r2SCAN meta-GGA run on Sn3GaSr4 (No. 25) finished: interband contribution to ε_2 at 0.5 eV = 6.0, interband contribution to ε_2 at 0.75 eV = 6.6, interband contribution to ε_2 at 1 eV = 11, interband contribution to ε_2 at 1.25 eV = 8.6, interband contribution to ε_2 at 1.5 eV = 10, interband contribution to ε_2 at 2 eV = 14
r2SCAN meta-GGA run on AlPt4Zr2Si3 (No. 115) finished: interband contribution to ε_2 at 3 eV = 15, interband contribution to ε_2 at 5 eV = 9.5
r2SCAN meta-GGA run on Ca4Ni (Pm-3m) finished: interband contribution to ε_2 at 0.5 eV = 40, interband contribution to ε_2 at 0.75 eV = 61, interband contribution to ε_2 at 1 eV = 34, interband contribution to ε_2 at 1.25 eV = 19, interband contribution to ε_2 at 1.5 eV = 13, interband contribution to ε_2 at 2 eV = 8.3
r2SCAN+rVV10 run on La3P2S (No. 164) finished: interband contribution to ε_2 at 3 eV = 5.5, interband contribution to ε_2 at 5 eV = 6.4
r2SCAN meta-GGA run on Ga4Pd2Y3 (No. 12) finished: interband contribution to ε_2 at 3 eV = 8.2, interband contribution to ε_2 at 5 eV = 8.2
r2SCAN meta-GGA run on IrAuSb4 (P21/c) finished: interband contribution to ε_2 at 0.5 eV = 20, interband contribution to ε_2 at 0.75 eV = 25, interband contribution to ε_2 at 1 eV = 21, interband contribution to ε_2 at 1.25 eV = 28, interband contribution to ε_2 at 1.5 eV = 31, interband contribution to ε_2 at 2 eV = 34
r2SCAN meta-GGA run on Ce2Si7 (Cmmm) finished: interband contribution to ε_2 at 0.5 eV = 102, interband contribution to ε_2 at 0.75 eV = 70, interband contribution to ε_2 at 1 eV = 55, interband contribution to ε_2 at 1.25 eV = 52, interband contribution to ε_2 at 1.5 eV = 52, interband contribution to ε_2 at 2 eV = 37
r2SCAN meta-GGA run on hcp gadolinium (No. 194) finished: interband contribution to ε_2 at 3 eV = 12, interband contribution to ε_2 at 5 eV = 4.5
r2SCAN meta-GGA run on Zr3NbN3 (Cmcm) finished: interband contribution to ε_2 at 3 eV = 12, interband contribution to ε_2 at 5 eV = 5.7
r2SCAN meta-GGA run on In2PtNiBa (No. 129) finished: interband contribution to ε_2 at 0.5 eV = 47, interband contribution to ε_2 at 0.75 eV = 43, interband contribution to ε_2 at 1 eV = 29, interband contribution to ε_2 at 1.25 eV = 29, interband contribution to ε_2 at 1.5 eV = 21, interband contribution to ε_2 at 2 eV = 14
r2SCAN meta-GGA run on TcCeSi (No. 62) finished: interband contribution to ε_2 at 0.5 eV = 46, interband contribution to ε_2 at 0.75 eV = 39, interband contribution to ε_2 at 1 eV = 40, interband contribution to ε_2 at 1.25 eV = 40, interband contribution to ε_2 at 1.5 eV = 39, interband contribution to ε_2 at 2 eV = 24
r2SCAN meta-GGA run on platinum silicide (No. 63) finished: interband contribution to ε_2 at 0.5 eV = 17, interband contribution to ε_2 at 0.75 eV = 16, interband contribution to ε_2 at 1 eV = 17, interband contribution to ε_2 at 1.25 eV = 27, interband contribution to ε_2 at 1.5 eV = 25, interband contribution to ε_2 at 2 eV = 16
r2SCAN meta-GGA run on Mn2CoAu (P4/mmm) finished: interband contribution to ε_2 at 0.5 eV = 30, interband contribution to ε_2 at 0.75 eV = 47, interband contribution to ε_2 at 1 eV = 45, interband contribution to ε_2 at 1.25 eV = 30, interband contribution to ε_2 at 1.5 eV = 26, interband contribution to ε_2 at 2 eV = 17
r2SCAN meta-GGA run on Ag4ZnIn7 (P-3m1) finished: interband contribution to ε_2 at 3 eV = 7.3, interband contribution to ε_2 at 5 eV = 1.8
r2SCAN meta-GGA run on Sn2SmLi (No. 63) finished: interband contribution to ε_2 at 0.5 eV = 52, interband contribution to ε_2 at 0.75 eV = 35, interband contribution to ε_2 at 1 eV = 30, interband contribution to ε_2 at 1.25 eV = 29, interband contribution to ε_2 at 1.5 eV = 24, interband contribution to ε_2 at 2 eV = 19
r2SCAN meta-GGA run on Sr2MgCu (Amm2) finished: interband contribution to ε_2 at 0.5 eV = 91, interband contribution to ε_2 at 0.75 eV = 47, interband contribution to ε_2 at 1 eV = 29, interband contribution to ε_2 at 1.25 eV = 15, interband contribution to ε_2 at 1.5 eV = 10, interband contribution to ε_2 at 2 eV = 5.9
r2SCAN meta-GGA run on Nb2TaGe (No. 82) finished: interband contribution to ε_2 at 3 eV = 18, interband contribution to ε_2 at 5 eV = 12
r2SCAN meta-GGA run on Cu4Ni2Y (No. 139) finished: interband contribution to ε_2 at 0.5 eV = 83, interband contribution to ε_2 at 0.75 eV = 79, interband contribution to ε_2 at 1 eV = 51, interband contribution to ε_2 at 1.25 eV = 31, interband contribution to ε_2 at 1.5 eV = 22, interband contribution to ε_2 at 2 eV = 17
r2SCAN meta-GGA run on In6RhCa (No. 123) finished: interband contribution to ε_2 at 0.5 eV = 65, interband contribution to ε_2 at 0.75 eV = 37, interband contribution to ε_2 at 1 eV = 29, interband contribution to ε_2 at 1.25 eV = 22, interband contribution to ε_2 at 1.5 eV = 18, interband contribution to ε_2 at 2 eV = 28
r2SCAN+rVV10 run on MgXe2 (No. 129) finished: interband contribution to ε_2 at 0.5 eV = 16, interband contribution to ε_2 at 0.75 eV = 25, interband contribution to ε_2 at 1 eV = 5.1, interband contribution to ε_2 at 1.25 eV = 2.2, interband contribution to ε_2 at 1.5 eV = 1.1, interband contribution to ε_2 at 2 eV = 0.39
r2SCAN meta-GGA run on ReTaSi (No. 189) finished: interband contribution to ε_2 at 0.5 eV = 60, interband contribution to ε_2 at 0.75 eV = 40, interband contribution to ε_2 at 1 eV = 35, interband contribution to ε_2 at 1.25 eV = 21, interband contribution to ε_2 at 1.5 eV = 15, interband contribution to ε_2 at 2 eV = 20
r2SCAN meta-GGA run on T2 phase W5SiB2 finished: interband contribution to ε_2 at 3 eV = 12, interband contribution to ε_2 at 5 eV = 12
r2SCAN meta-GGA run on Ca2Pt4InSi3 (P-4m2) finished: interband contribution to ε_2 at 0.5 eV = 83, interband contribution to ε_2 at 0.75 eV = 60, interband contribution to ε_2 at 1 eV = 44, interband contribution to ε_2 at 1.25 eV = 25, interband contribution to ε_2 at 1.5 eV = 17, interband contribution to ε_2 at 2 eV = 13
r2SCAN meta-GGA run on In3AgCa2 (No. 25) finished: interband contribution to ε_2 at 3 eV = 10, interband contribution to ε_2 at 5 eV = 4.6
r2SCAN meta-GGA run on Ta2BeP (P21/m) finished: interband contribution to ε_2 at 3 eV = 15, interband contribution to ε_2 at 5 eV = 12
r2SCAN meta-GGA run on Ga4AuAg3La2 (No. 115) finished: interband contribution to ε_2 at 3 eV = 8.6, interband contribution to ε_2 at 5 eV = 7.8
r2SCAN meta-GGA run on Al3Ag4 (No. 2) finished: interband contribution to ε_2 at 3 eV = 10, interband contribution to ε_2 at 5 eV = 3.5
r2SCAN meta-GGA run on ZrBa2O3 (No. 71) finished: interband contribution to ε_2 at 0.5 eV = 14, interband contribution to ε_2 at 0.75 eV = 9.8, interband contribution to ε_2 at 1 eV = 6.9, interband contribution to ε_2 at 1.25 eV = 5.2, interband contribution to ε_2 at 1.5 eV = 4.7, interband contribution to ε_2 at 2 eV = 3.1
r2SCAN meta-GGA run on TbIr2B2 (Fddd) finished: interband contribution to ε_2 at 3 eV = 13, interband contribution to ε_2 at 5 eV = 8.2
r2SCAN meta-GGA run on IrHfGe (No. 62) finished: interband contribution to ε_2 at 0.5 eV = 27, interband contribution to ε_2 at 0.75 eV = 12, interband contribution to ε_2 at 1 eV = 11, interband contribution to ε_2 at 1.25 eV = 21, interband contribution to ε_2 at 1.5 eV = 26, interband contribution to ε_2 at 2 eV = 22
r2SCAN meta-GGA run on AlPdCu2 (No. 216) finished: interband contribution to ε_2 at 0.5 eV = 7.5, interband contribution to ε_2 at 0.75 eV = 2.4, interband contribution to ε_2 at 1 eV = 1.3, interband contribution to ε_2 at 1.25 eV = 0.80, interband contribution to ε_2 at 1.5 eV = 0.53, interband contribution to ε_2 at 2 eV = 2.0
r2SCAN meta-GGA run on LaIrPd2Al4 (R-3m) finished: interband contribution to ε_2 at 3 eV = 8.4, interband contribution to ε_2 at 5 eV = 7.8